Computed values

Ag<sub>2</sub>GeSeS<sub>2</sub>(010) surface (space group #36), terminated by Ag<sub>2</sub>Se over Ge by r²SCAN -> mean tensile surface stress (τ<sub>11</sub> + τ<sub>22</sub>)/2 0.0 N/m
Sr5Ag2Zn (space group I4/mcm), (001) surface, ending in half a plane of Zn over 2 Sr by r²SCAN -> mean tensile surface stress (τ<sub>11</sub> + τ<sub>22</sub>)/2 -0.2 N/m
Cr3Ir (space group Pm-3n), (110) surface, ending in half a plane of Cr over Cr and Ir by r²SCAN -> mean tensile surface stress (τ<sub>11</sub> + τ<sub>22</sub>)/2 -0.8 N/m
MoPt<sub>3</sub>Si<sub>4</sub>(100) surface (space group #62), terminated by 0.5 Pt (out of MoPt<sub>3</sub>) over 0.5 Si (out of 2 Si), 1.5 Si (out of 2 Si), MoPt<sub>2.5</sub> (out of MoPt<sub>3</sub>) and 2 Si by r²SCAN -> mean tensile surface stress (τ<sub>11</sub> + τ<sub>22</sub>)/2 1.4 N/m
FeSnRuO<sub>6</sub>(110) surface (space group #102), terminated by 3 O over Fe<sub>2</sub>Sn<sub>2</sub>Ru<sub>2</sub>O<sub>6</sub> by r²SCAN -> mean tensile surface stress (τ<sub>11</sub> + τ<sub>22</sub>)/2 2.0 N/m
Fe<sub>6</sub>Si(10-17) surface (space group #166), terminated by Fe<sub>6</sub>Si over Fe<sub>6</sub>Si by r²SCAN -> mean tensile surface stress (τ<sub>11</sub> + τ<sub>22</sub>)/2 2.0 N/m
K<sub>3</sub>Ag<sub>2</sub>F<sub>7</sub>(010) surface (space group #68), terminated by F over K by r²SCAN -> mean tensile surface stress (τ<sub>11</sub> + τ<sub>22</sub>)/2 0.4 N/m
beta′-Mg<sub>9</sub>Si<sub>5</sub>(11-23) surface, terminated by Si over Mg<sub>2</sub>Si<sub>3</sub>, Si and Mg by r²SCAN -> mean tensile surface stress (τ<sub>11</sub> + τ<sub>22</sub>)/2 0.5 N/m
NiRh<sub>2</sub>Se<sub>4</sub>(100) surface (space group #12), terminated by half a layer of Ni over 2 Se by r²SCAN -> mean tensile surface stress (τ<sub>11</sub> + τ<sub>22</sub>)/2 0.7 N/m
Ti<sub>3</sub>As(110) surface (space group #86), terminated by Ti over Ti, TiAs, As, Ti and 2 Ti by r²SCAN -> mean tensile surface stress (τ<sub>11</sub> + τ<sub>22</sub>)/2 -0.2 N/m
Y<sub>2</sub>CoB<sub>10</sub>(201) surface (space group #55), terminated by 2 B over B by r²SCAN -> mean tensile surface stress (τ<sub>11</sub> + τ<sub>22</sub>)/2 1.4 N/m
LaGe<sub>5</sub>(011) surface (space group #71), terminated by half a layer of La over Ge by r²SCAN -> mean tensile surface stress (τ<sub>11</sub> + τ<sub>22</sub>)/2 0.4 N/m